DFT results

[rev-vdW-DF2] surface step Al(CH3)2ClF* + TiF3* → Ti(CH3)F3* + Al(CH3)ClF* on the aluminum-terminated (110) face of Al3Ti: Al-C distance in the transition state (breaking bond) = 3.15 Å, C-Ti distance in the transition state (forming bond) = 2.16 Å, magnitude of the transition state's imaginary frequency (rigid slab) = 102 cm-1, net Bader charge on the adsorbate in the transition state = -1.79 e, zero-point correction to the forward barrier = -0.01 eV
[rev-vdW-DF2] formation of surface-bound AlCl2 and acac fragments from Al(acac)Cl2 adsorbed on the Al/Sc-terminated (111) facet of Al3Sc, acac: acetylacetonate: Al-C distance in the transition state (breaking bond) = 2.87 Å, magnitude of the transition state's imaginary frequency (rigid slab) = 197 cm-1, net Bader charge on the adsorbate in the transition state = -2.20 e, zero-point correction to the forward barrier = -0.04 eV
[rev-vdW-DF2] reaction Al(CH3)2(Cp)* → Al(CH3)2* + (Cp)* on Al-terminated θ-CuAl2(001) (remark: DFT didn't follow the whole path): Al-C distance in the transition state (breaking bond) = 2.14 Å, magnitude of the transition state's imaginary frequency (rigid slab) = 86 cm-1, zero-point correction to the forward barrier = -0.02 eV
[rev-vdW-DF2] the reaction Al(C2H5)3F* → Al(C2H5)2F* + C2H5* on Al/Ir-terminated IrAl(110): Al-C distance in the transition state (breaking bond) = 3.29 Å, magnitude of the transition state's imaginary frequency (rigid slab) = 212 cm-1, net Bader charge on the adsorbate in the transition state = -0.01 e, zero-point correction to the forward barrier = -0.09 eV
[rev-vdW-DF2] reaction Al(CH3CH(CH2)CH3)3Br* + TiBr3* → Al(CH3CH(CH2)CH3)2Br* + Ti(CH3CH(CH2)CH3)Br3* on Al-terminated γ-TiAl(110): Al-C distance in the transition state (breaking bond) = 3.02 Å, C-Ti distance in the transition state (forming bond) = 3.27 Å, magnitude of the transition state's imaginary frequency (rigid slab) = 51 cm-1, net Bader charge on the adsorbate in the transition state = -1.83 e, zero-point correction to the forward barrier = 0.02 eV
[rev-vdW-DF2] AlH(CH3)Cl(ads) → AlHCl(ads) + CH3(ads) on mixed-terminated (Al/Rh) RhAl(110): Al-C distance in the transition state (breaking bond) = 2.62 Å, magnitude of the transition state's imaginary frequency (rigid slab) = 166 cm-1, net Bader charge on the adsorbate in the transition state = 0.16 e, zero-point correction to the forward barrier = -0.04 eV
[rev-vdW-DF2] reaction Al(Me-amd)(CH3)* → Al(Me-amd)* + CH3* on Al-terminated RuAl(100), Me-amd: N,N'-dimethylacetamidinate: Al-C distance in the transition state (breaking bond) = 3.54 Å, magnitude of the transition state's imaginary frequency (rigid slab) = 183 cm-1, net Bader charge on the adsorbate in the transition state = -1.20 e, zero-point correction to the forward barrier = -0.03 eV
[rev-vdW-DF2] the reaction AlH(CH3)2* → AlH(CH3)* + CH3* on Al/Ni-terminated NiAl(110): Al-C distance in the transition state (breaking bond) = 2.99 Å, magnitude of the transition state's imaginary frequency (rigid slab) = 76 cm-1, net Bader charge on the adsorbate in the transition state = -0.01 e, zero-point correction to the forward barrier = -0.01 eV
[rev-vdW-DF2] scission of surface-bound Al(CH3)Br2 into surface-bound AlBr2 and CH3 on Mo(111): Al-C distance in the transition state (breaking bond) = 2.66 Å, magnitude of the transition state's imaginary frequency (rigid slab) = 56 cm-1, net Bader charge on the adsorbate in the transition state = -0.61 e, zero-point correction to the forward barrier = -0.04 eV
[rev-vdW-DF2] scission of surface-bound Al(CH3)3F into surface-bound Al(CH3)2F and CH3 on Ru(0001) (remark: a reactant or product has no intact minimum): Al-C distance in the transition state (breaking bond) = 2.85 Å, magnitude of the transition state's imaginary frequency (rigid slab) = 112 cm-1, net Bader charge on the adsorbate in the transition state = -0.05 e, zero-point correction to the forward barrier = -0.01 eV